Simulation summary

optB86b-vdW gives ordered Ga0.75Al0.25P (P3m1, trigonal) an E_form of -0.46 eV/atom.
HSE06 predicts that Fr2BaCl4 (I4/mmm) (on the lattice of Fr2PbCl4) has a lowest optical phonon frequency at Γ (imaginary shown as negative) of -35.01 cm⁻¹.
PBEsol predicts that MoSi2-type AlAu2 ((001) plane strained biaxially by +1%, remaining dimensions unchanged) has a N(E) within ~0.2 eV of E_F of 0.245 states/eV per atom, an average band velocity magnitude at E_F of 11.45 10⁵ m/s, a total energy per atom referenced to zero strain of 3.058 meV per atom and an average in-plane stress (tensile positive) of 2.943 GPa.
TM gives VAg (P4/nmm) (on the lattice of TiAg) (remark: doubtful: the cell isn't fully relaxed) a N(E) within ~0.2 eV of E_F of 1.049 states/eV per atom, an average band velocity magnitude at E_F of 2.764 10⁵ m/s, a spin polarization around the Fermi energy of 56.35 % and a maximum local spin moment of 0.872 μ_B.
LDA gives CaO3 (Aea2, orthorhombic) ((001)-plane biaxial strain: +1.5%) a theoretical bandgap of 2.16 eV.
r²SCAN gives NbP2 (C2/m, monoclinic) a lowest optical phonon frequency at Γ (imaginary shown as negative) of 173.7 cm⁻¹.
PET-OMAD-S (machine-learned potential) gives ordered Mo0.375W0.625 (I-4m2, tetragonal) (remark: without LO-TO splitting) a highest-frequency Γ mode without LO–TO splitting of 239 cm⁻¹.
SCAN gives Mg2AsH (R-3m, rhombohedral) an electron effective mass of 0.39 m0.